{"formula": "Ga(010)/KCl(001) interface", "xc": "r2SCAN+rVV10", "interface spacing [Å]": 3.71}
{"formula": "film of PrBr3(10-11) (P6_3/m) on Ge(100) (Fd-3m)", "xc": "r2SCAN+rVV10 with HSE06 band edges", "remark": "4f levels left out", "valence band offset (PrBr3 relative to Ge) [eV]": -2.91, "conduction band offset (PrBr3 relative to Ge) [eV]": 0.731}
{"formula": "film of PdSe(001) (P4_2/mbc) on K2HgO2(001) (I4/mmm)", "xc": "r2SCAN+rVV10 with HSE06 band edges", "valence band offset (PdSe relative to K2HgO2) [eV]": 1.07, "conduction band offset (PdSe relative to K2HgO2) [eV]": -1.31}
{"formula": "Ti3ZnN", "sg": "Cmcm", "xc": "r2SCAN", "shear modulus G [GPa]": 106, "Young's modulus [GPa]": 262}
{"formula": "Cu2SnTe3(010) (Imm2) on ZnGa2O4(110) (Fd-3m)", "xc": "r2SCAN+rVV10", "remark": "this method failed a lab check: work of separation", "separation work [J/m²]": 0.814}
{"formula": "film of MoS2(0001) (P6_3/mmc) on SnO(001) (P4/nmm)", "xc": "r2SCAN+rVV10 with HSE06 band edges", "valence band offset (MoS2 relative to SnO) [eV]": -1.01, "conduction band offset (MoS2 relative to SnO) [eV]": 0.189}
{"formula": "Nb(110) (Im-3m) on NbFeSb(110) (F-43m)", "xc": "r2SCAN+rVV10", "remark": "this method failed a lab check: work of separation", "separation work [J/m²]": 3.90}
{"formula": "Mn2Au(001) (I4/mmm) on CdTe(100) (F-43m)", "xc": "r2SCAN+rVV10", "shortest interatomic distance across the interface [Å]": 2.67, "interface dipole barrier [eV]": -1.38}
{"formula": "F-43m ZnTe(111)B on P-3m1 SrZn2As2(0001)", "xc": "r2SCAN+rVV10", "separation work [J/m²]": 0.928, "shortest interatomic distance across the interface [Å]": 2.31, "interface dipole barrier [eV]": -0.881}
{"formula": "P4/mmm Sr2Nb5O9(001) on Pnma Nd2S3(101)", "xc": "r2SCAN+rVV10", "remark": "this method failed a lab check: work of separation", "separation work [J/m²]": 1.34}
{"formula": "Ca3AlSi3", "sg": "Imm2", "case": "partner: Ru(0001), face: (1 0 0)", "xc": "r2SCAN", "r2SCAN work of adhesion to Ru(0001) [J/m²]": 2.74, "ratio of work of adhesion to work of cohesion for the interface with Ru(0001) (DFT-r2SCAN)": 0.486, "γ_int with Ru(0001) (r2SCAN) [J/m²]": 1.08}
{"formula": "Au(111) (Fm-3m) on Pd4S(100) (P-42_1c)", "xc": "r2SCAN+rVV10", "separation work [J/m²]": 2.95, "shortest interatomic distance across the interface [Å]": 2.72, "Φ(Au) − Φ(Pd4S) [eV]": 0.429}